Simulation summary

When ZrPtZn5 [P4/mmm, #123] is calculated with r²SCAN, the K0 is 114 GPa. When monoclinic erbium niobate is calculated with r²SCAN, the K0 is 161 GPa. We ran r²SCAN+U on potassium ferrite (KFeO2) [Immm, #71] and found that its K0 is 49 GPa. We ran r²SCAN+U+rVV10 on Li2FeCl4 [Imma] and found that its K0 is 35 GPa. When Tm4GaS3 [I4/mmm, #139] is calculated with r²SCAN+rVV10, the K0 is 94 GPa. When FeCoPd6 [P4/mmm, #123] is calculated with r²SCAN, the K0 is 182 GPa. When Ni3Pt [Pmmm, #47] is calculated with r²SCAN, the K0 is 224 GPa. We ran PBEsol on Mg2Ir5SiB2 [P4/mbm] and found that its K0 is 258 GPa. When Ca3SnSe4 [R-3m] is calculated with r²SCAN+rVV10, the K0 is 54 GPa. We ran r²SCAN+rVV10 on Hg2SiTe4 [I-4, #82] and found that its K0 is 34 GPa. When CaAl2Si2-type BaMg2As2 is calculated with r²SCAN+rVV10, the K0 is 51 GPa. When Ba2Zr5O9 [P4/mmm, #123] is calculated with r²SCAN, the K0 is 163 GPa.